DFT results

## Ge2Si5C (space group Pmm2), neutral Si vacancy (site 2 of 3), 32-atom cell, from the pure elements
MACE-MPA-0 (machine-learned potential) results
energy of formation: 1.15 eV

## nickel silicide (Ni3Si) (space group No. 123), neutral Ni-site vacancy (VNi) (site 2 of 2), (001) biaxial strain ε = +2%, 32-atom cell, Si-rich limit
PBEsol results
energy of formation: 1.07 eV

## barium strontium titanium oxide (BaSrTi2O6) (space group No. 6), neutral O-site vacancy (VO) (site 3 of 4), 30 atoms per supercell, pure elements as reference
PBEsol results
energy of formation: 5.30 eV

## hafnium zirconium titanium nitride (HfZrTi2N4) (space group No. 119), neutral N-site vacancy (VN) (next to 2 Hf, 3 Ti and 1 Zr), 32 atoms per supercell, pure elements as reference
r²SCAN results
remark: doubtful: it includes the strain energy of another functional's geometry
energy of formation: 3.53 eV

## 2H-WS2 (space group No. 194), neutral S-site vacancy (VS), W-rich environment, 24 atoms per supercell
PBEsol results
remark: doubtful: it includes the strain energy of another functional's geometry
energy of formation: 1.98 eV

## Pt3S2Se4 (space group P-3m1), neutral Se vacancy (site 2 of 2), 36-atom cell, from the pure elements
SevenNet-0 (machine-learned potential) results
remark: doubtful: it includes the strain energy of another functional's geometry
energy of formation: 0.31 eV

## Zr4Al2CN (space group No. 164), neutral Zr-site vacancy (VZr) (next to 3 C), 32 atoms per supercell, pure elements as reference
LDA results
remark: doubtful: it includes the strain energy of another functional's geometry
energy of formation: 6.05 eV

## cubic RbCdF3 (space group No. 221), neutral interstitial Cd (Cd(i)), 40 atoms per supercell, pure elements as reference
PBE results
remark: doubtful: it includes the strain energy of another functional's geometry
energy of formation: 3.44 eV

## GaAlSb2 (space group Pm), neutral Li interstitial, 24-atom cell, from the pure elements
revTPSS results
remark: doubtful: it includes the strain energy of another functional's geometry
energy of formation: -0.03 eV

## Fe-Pt-Au compound Fe6PtAu (space group No. 123), neutral Au-on-Fe antisite (AuFe) (next to 8 Fe and 4 Pt), 32 atoms per supercell, pure elements as reference
r2SCAN+rVV10 results
remark: doubtful: it includes the strain energy of another functional's geometry
energy of formation: 0.38 eV

## ZrPCl (space group No. 156), neutral Cl-site vacancy (VCl), in-plane strain: +0.8% biaxial, plane: (0001), cell size: 27 atoms, μi = μi(pure element)
SevenNet-l3i5 (machine-learned potential) results
remark: doubtful: it includes the strain energy of another functional's geometry
energy of formation: 3.15 eV

## InGaO3 (space group R-3), neutral In vacancy, 40-atom cell, from the pure elements
PBE results
energy of formation: 7.63 eV

## hafnium titanium nitride (HfTiN) (space group No. 65), neutral N-site vacancy (VN) (next to 2 Hf and 4 Ti), 24 atoms per supercell, pure elements as reference
PET-OMat-S (machine-learned potential) results
energy of formation: 4.19 eV

## HfTi2GeO8 (space group Cmm2), neutral Ti vacancy (site 2 of 2), 24-atom cell, from the pure elements
MACE-MPA-0 (machine-learned potential) results
energy of formation: 14.23 eV

## molybdenum chromium telluride (MoCrTe4) (space group No. 187), neutral Te-site vacancy (VTe) (next to 3 Cr), 24 atoms per supercell, pure elements as reference
LDA results
remark: doubtful: it includes the strain energy of another functional's geometry
energy of formation: 1.36 eV

## hafnium tantalum carbide (HfTa3C4) (space group No. 166), neutral Hf-on-Ta antisite (HfTa) (site 1 of 2), 32 atoms per supercell, pure elements as reference
RPBE results
remark: doubtful: it includes the strain energy of another functional's geometry
energy of formation: -0.69 eV